{"formula": "clean (0001) face of Al2O3 in the alpha phase", "case": "surface O atom (bonded to Al, and to Mo of the adsorbate; 0.9 Å above the adsorbate-free surface's top heavy atom) beside intact adsorbed MoOCl4, adsorbed at a surface density of 0.73 × 10¹⁴ per cm²", "xc": "r2SCAN ΔSCF on r2SCAN+rVV10 geometries", "remark": "its lab check passed, but had no case like this; partly dissociated, with a bond stretched by over 18%; a bond of the surface opens; less sure, as electrons probably drifted into a level that the hole pulls down", "core-level O 1s binding energy (from the vacuum level of the adsorbate-free surface, calibrated to one measured line) [eV]": 536.86, "core-level O 1s binding-energy shift (relative to the substrate's own line) [eV]": 1.52, "final-state (screening) part of the O 1s shift (relative to the substrate's own line) [eV]": -1.44}
{"formula": "pristine TiN (100) facet", "case": "O atom (bonded to O, and to Ti of the surface; one of 2 alike) of intact adsorbed O3, adsorbed at a surface density of 0.86 × 10¹⁴ per cm²", "xc": "RPBE ΔSCF on r2SCAN+rVV10 geometries", "remark": "its lab check passed, but had no case like this; at best metastable, as a reacted form is lower", "core-level O 1s binding energy (from the Fermi level, calibrated to one measured line) [eV]": 530.87}
{"formula": "OH-terminated anatase TiO2(001) (4.7 terminal OH nm⁻²)", "case": "O atom (in ClMoO2; bonded to Mo; accepting an H bond from O) of the adsorbed product of the step O-H* + MoO2Cl2 → O-MoO2Cl* + HCl, adsorbed at a surface density of 0.78 × 10¹⁴ per cm²", "xc": "r2SCAN ΔSCF on r2SCAN+rVV10 geometries", "remark": "its lab check passed, but had no case like this; the real surface's full reconstruction is left out; the product may have lower forms", "core-level O 1s binding energy (from the vacuum level of the adsorbate-free surface, calibrated to one measured line) [eV]": 537.01, "core-level O 1s binding-energy shift (relative to the substrate's own line) [eV]": 1.36, "initial-state part of the O 1s shift (relative to the substrate's own line) [eV]": 1.05, "final-state (screening) part of the O 1s shift (relative to the substrate's own line) [eV]": 0.31}
{"formula": "β-Si3N4(0001) slab terminated by 6.0 OH and 6.0 NH per square nanometer of surface", "case": "surface O atom (bonded to Si, and to Hf of the adsorbate; level with the adsorbate-free surface's top heavy atom) beside the adsorbed product of the step O-H* + HfCl4 → O-HfCl3* + HCl, adsorbed at a surface density of 0.67 × 10¹⁴ per cm²", "xc": "HSE06 ΔSCF on r2SCAN+rVV10 geometries", "remark": "its lab check passed, but had no case like this; the surface is metastable, as it has a lower form; the product may have lower forms", "core-level O 1s binding energy (from the vacuum level of the adsorbate-free surface, calibrated to one measured line) [eV]": 537.38}